DFT results

| crystal | space group | system | method | remark | result |
|---|---|---|---|---|---|
| BaMgPtGe2 | I-4m2, #119 | - | r²SCAN+SOC | doubtful: it includes the strain energy of another functional's geometry | formation enthalpy -0.64 eV/atom |
| PdNi2Al3 | P4/mmm | (110) surface, 6.2 Å film | GGA-PBEsol | - | vacuum work function 4.81 eV |
| Sc6OsTe2 | P-62m, #189 | Br_Te, 1 of 6 replaced | SG4 | - | density of states within about 0.4 eV of the Fermi energy 0.968 states/eV per atom |
| (100) BaH2TeO2F4 surface | Pmn2_1, #31 | d_slab = 12.3 Å | rMS-RPBEl | doubtful: it includes the strain energy of another functional's geometry | E_surf 0.06 J/m² |
| (001) rock-salt ThN surface | - | d_slab = 10.2 Å | HSE | - | computed bandgap 0.00 eV |
| SnTeS4 | - | neutral Te-on-S antisite (next to 1 Sn and 2 Te) in a sheet, 36-atom cell | HISS+SOC | - | computed widest gap in the density of states around E_F 1.499 eV; computed highest occupied to lowest unoccupied eigenvalue gap 1.499 eV |
| spinel Mg2GeO4 | - | Cu_Ge, Cu doping level: 25% | PBEsol+U | - | net spin magnetisation per cell 2.999 μB; largest local spin magnetic moment μ_spin 0.980 μB |
| (010) La6ZnIn5 surface | Cmmm, #65 | d_slab = 16.4 Å | GGA-PBEsol | - | ⟨d_NN⟩ 3.299 Å; film thickness t from the outermost nuclear positions 13.92 Å; min. internuclear distance 3.190 Å |
| MgCdSeTe | Cc | (010) surface, 8.8 Å film | PET-MAD-S 1.6 (machine-learned potential) | - | E_surf 0.36 J/m² |
| Sr4AuN2I | R-3m, #166 | Te_I, 1 of 4 replaced | HSE | doubtful: it includes the strain energy of another functional's geometry | ΔE_sub 1.91 eV |
| CaCo3B2 | P6/mmm, #191 | neutral V_B, periodic cell with 36 atoms | HISS | - | density of states within about 0.4 eV of the Fermi energy 0.230 states/eV per atom |
| Pd3Ni | - | (0001) film, about 9 Å thick, with Zn for the outermost Pd | PBEsol+DMFT | - | largest long-lived d-shell local moment in the paramagnetic state 0.424 μB; highest instantaneous on-site magnetic moment of the d electrons 1.000 μB; quasiparticle mass enhancement factor m*/m_b 1.931 |